First-principles data

We ran HSE06 hybrid DFT on SnGeSi6 (I-4) (+2.4% biaxial strain in the (100) plane) and found that its cell volume per atom is 23 Å^3/atom.
We ran PET-OMat-S (machine-learned potential) on intermetallic Ti$_{2}$PtNi (P2$_{1}$/m, No. 11) and found that its cell volume per atom is 15 Å^3/atom.
When AsS$_{2}$ (P$\bar{3}$m1, No. 164) is calculated with rev-vdW-DF2, the cell volume per atom is 20 Å^3/atom.
We ran HSE06+D3 on Kr (P6$_{3}$/mmc, No. 194) (+1% uniaxial strain along [1-100]) and found that its cell volume per atom is 56 Å^3/atom.
When rubidium potassium sodium phosphide (RbKNaP) (P6$_{3}$mc, No. 186) is calculated with DFT (PBEsol), the cell volume per atom is 32 Å^3/atom.
We ran DFT (PBEsol) on Sr$_{3}$Ga$_{3}$Ge$_{2}$TaO$_{14}$ (P321, No. 150) and found that its cell volume per atom is 13 Å^3/atom.
We ran r2SCAN meta-GGA on TaCo2Al5 (I4/mmm) (at 6 GPa) and found that its cell volume per atom is 13 Å^3/atom.
When Li2BeSiTe4 (C2) is calculated with SevenNet-0 (machine-learned potential), the cell volume per atom is 28 Å^3/atom.
We ran r2SCAN+D3(BJ) on Bi$_{2}$S$_{2}$Se (R$\bar{3}$m, No. 166) and found that its cell volume per atom is 27 Å^3/atom.
We ran optB88-vdW on calcium copper oxide (CaCu$_{2}$O$_{3}$) (Pmmn, No. 59) (+1.5% uniaxial strain along [100]) and found that its cell volume per atom is 13 Å^3/atom.
We ran r2SCAN meta-GGA on hafnium cobalt zinc germanide (HfCo$_{4}$Zn$_{2}$Ge) (P4/mmm, No. 123) and found that its cell volume per atom is 12 Å^3/atom.
We ran r2SCAN+D3(BJ) on CI$_{3}$F$_{3}$Si (C2/m, No. 12) (at 1.5 GPa) and found that its cell volume per atom is 25 Å^3/atom.